With r2SCAN ΔSCF, we obtain for the Ca–Ti complex (Ca_Ga–Ti_Ga) in beta-gallia (No. 12) (charge 0, on the Ga site with 6 O at 1.94 to 2.07 Å, atom: Ca with 6 O at 2.15 to 2.35 Å, part of the defect) (remark: such values missed their lab check, which had only other elements) a Ca 2p core-level binding energy shift relative to substitutional Ca on the Ga site in charge state -1 of 0.58 eV, an initial-state contribution to the Ca 2p core-level shift relative to substitutional Ca on the Ga site in charge state -1 of 0.60 eV and a final-state contribution to the Ca 2p core-level shift relative to Ca on the Ga site in charge state -1 of -0.02 eV.